Q: What does r2SCAN meta-GGA give for C on O's site in HfZrO4 (Pc) (on the O site with 2 Hf + 2 Zr neighbours at a mean 2.19 Å, net spin 0 μB at charge +4 and 1 μB at charge +3, in a metastable form at charge +4) (remark: it has rearranged away from the named sites; such energies were too low in their lab check)?
A: The vertical emission energy for radiative capture of an electron by the defect in charge state +4 is 1.47 eV and the vertical absorption energy for exciting an electron from the defect at charge +3 to the conduction band is 4.14 eV.

Task: estimate the HISS result for Al on Zn's site next to a vacancy of Zn in InGaZnO4 (P2/m) (with its cations ordered, net spin 1 μB at charge 0 and 0 μB at charge -1) (remark: one charge is never the lowest (negative U); such values missed their lab check).
Answer: vertical emission energy for radiative capture of an electron by the defect in charge state 0 1.02 eV, vertical absorption energy for exciting an electron from the defect at charge -1 to the conduction band 3.85 eV, E_em^vert (h⁺ capture, initial q = -1) 0.20 eV and E_opt (vertical), hole photoionization to the valence band from charge 0 3.03 eV

Q: What does HISS give for a V_La center in rhombohedral lanthanum aluminate (net magnetization 5 μB (q = +2), 4 μB (q = +1)) (remark: such values missed their lab check)?
A: The vertical emission energy for radiative capture of an electron by the defect in charge state +2 is 4.13 eV and the E_opt (vertical), hole photoionization to the valence band from charge +2 is 2.03 eV.

Task: estimate the HSE06 hybrid DFT result for a Pt_Zr center in monoclinic zirconia (P21/c, monoclinic) (net magnetization 0 μB (q = 0), 1 μB (q = -1)) (remark: one charge is never the lowest (negative U); such energies were too low in their lab check).
Answer: vertical emission energy for radiative capture of an electron by the defect in charge state 0 0.56 eV and vertical absorption energy for exciting an electron from the defect at charge -1 to the conduction band 3.46 eV

Task: estimate the HISS result for S on C's site next to a vacancy of C in C (Fd-3m) (net spin 1 μB at charge -1 and 0 μB at charge -2) (remark: such values missed their lab check).
Answer: vertical emission energy for radiative capture of an electron by the defect in charge state -1 0.67 eV, vertical absorption energy for exciting an electron from the defect at charge -2 to the conduction band 1.11 eV, E_em^vert (h⁺ capture, initial q = -2) 4.91 eV and E_opt (vertical), hole photoionization to the valence band from charge -1 5.35 eV

Task: estimate the DD-r²SCAN result for a C_O center in magnesium oxide (Fm-3m, cubic) (net magnetization 0 μB (q = +6), 1 μB (q = +5)) (remark: it has rearranged away from the named sites; one charge is never the lowest (negative U); an unsure charge correction; such values missed their lab check).
Answer: vertical emission energy for radiative capture of an electron by the defect in charge state +6 5.27 eV and E_opt (vertical), hole photoionization to the valence band from charge +6 3.35 eV

Task: estimate the DD-r²SCAN result for Si on N's site next to interstitial H in β-Si3N4 (P63/m) (on the N site with 3 Si neighbours at a mean 1.74 Å, net spin 0 μB at charge +2 and 1 μB at charge +1, in a metastable form at charge +2) (remark: one charge is never the lowest (negative U); the pair isn't bound at some charges; such values missed their lab check).
Answer: vertical emission energy for radiative capture of an electron by the defect in charge state +2 3.25 eV, vertical absorption energy for exciting an electron from the defect at charge +1 to the conduction band 6.49 eV, E_em^vert (h⁺ capture, initial q = +1) 0.46 eV and E_opt (vertical), hole photoionization to the valence band from charge +2 3.70 eV

Task: estimate the HISS result for a Zn_Ti center in anatase (titanium dioxide) (net magnetization 1 μB (q = -1), 0 μB (q = -2)) (remark: one charge is never the lowest (negative U); such values missed their lab check).
Answer: vertical emission energy for radiative capture of an electron by the defect in charge state -1 1.08 eV and vertical absorption energy for exciting an electron from the defect at charge -2 to the conduction band 4.46 eV

Q: What does r2SCAN meta-GGA give for a C_La center in A-lanthanum oxide (net magnetization 0 μB (q = +1), 1 μB (q = 0)) (remark: one charge is never the lowest (negative U); the host also self-traps holes; such energies were too low in their lab check)?
A: The E_em^vert (h⁺ capture, initial q = 0) is 2.95 eV.

Q: What does DD-r²SCAN give for Hf on In's site next to a vacancy of O in bixbyite In2O3 (Ia-3) (on the In site with 6 O neighbours at a mean 2.19 Å, net spin 1 μB at charge +2 and 0 μB at charge +1) (remark: the pair isn't bound at some charges; the host also self-traps holes; such values missed their lab check)?
A: The E_em^vert (h⁺ capture, initial q = +1) is 2.05 eV.

Task: estimate the HISS result for V_C–Ge_Si in 4H-silicon carbide (Si_h–C_k site pair, total magnetization 1 μ_B (q = +1) and 0 μ_B (q = 0)) (remark: a lower electronic state was found; such values missed their lab check).
Answer: vertical emission energy for radiative capture of an electron by the defect in charge state +1 0.90 eV, vertical absorption energy for exciting an electron from the defect at charge 0 to the conduction band 2.37 eV, E_em^vert (h⁺ capture, initial q = 0) 1.31 eV and E_opt (vertical), hole photoionization to the valence band from charge +1 2.79 eV

Task: estimate the HISS result for Sn_Hf–C_O in monoclinic hafnium oxide (P21/c, monoclinic) (O site with Hf coordination number 4 and average bond distance 2.20 Å, supercell moment 1 μB for charge -1, 0 μB for charge -2) (remark: one charge is never the lowest (negative U); the host also self-traps holes; such values missed their lab check).
Answer: E_em^vert (h⁺ capture, initial q = -2) 2.67 eV and E_opt (vertical), hole photoionization to the valence band from charge -1 4.77 eV

Q: What does DD-r²SCAN give for V_Ga–O_N in wurtzite gallium nitride (P63mc, hexagonal) (net magnetization 1 μB (q = +1), 2 μB (q = 0)) (remark: the spin is unsure; may be a broken-symmetry spin state; such values missed their lab check)?
A: The vertical emission energy for radiative capture of an electron by the defect in charge state +1 is 1.99 eV, the vertical absorption energy for exciting an electron from the defect at charge 0 to the conduction band is 3.19 eV, the E_em^vert (h⁺ capture, initial q = 0) is 0.50 eV and the E_opt (vertical), hole photoionization to the valence band from charge +1 is 1.70 eV.

Task: estimate the DD-r²SCAN result for Be on Al's site in alpha-Al2O3 (R-3c) (net spin 1 μB at charge 0 and 0 μB at charge -1) (remark: such values missed their lab check).
Answer: vertical emission energy for radiative capture of an electron by the defect in charge state 0 6.19 eV, vertical absorption energy for exciting an electron from the defect at charge -1 to the conduction band 9.45 eV, E_em^vert (h⁺ capture, initial q = -1) 0.70 eV and E_opt (vertical), hole photoionization to the valence band from charge 0 3.96 eV

Q: What does r2SCAN meta-GGA give for a vacancy of Zr in ZrSiO4 (I41/amd) (net spin 0 μB at charge 0 and 1 μB at charge -1, in a metastable form at charge -1) (remark: the spin is unsure; a lower electronic state was found; one charge is never the lowest (negative U); such energies were too low in their lab check)?
A: The vertical emission energy for radiative capture of an electron by the defect in charge state 0 is 0.51 eV and the E_opt (vertical), hole photoionization to the valence band from charge 0 is 4.72 eV.

Q: What does r2SCAN meta-GGA give for a Cd_Ti center in tetragonal strontium titanate (I4/mcm, tetragonal) (net magnetization 1 μB (q = -1), 0 μB (q = -2)) (remark: one charge is never the lowest (negative U); one charge would lose its carrier to a band; depends on the cell's size; may include a distortion of the host itself; such energies were too low in their lab check)?
A: The vertical emission energy for radiative capture of an electron by the defect in charge state -1 is 1.69 eV and the E_opt (vertical), hole photoionization to the valence band from charge -1 is 0.61 eV.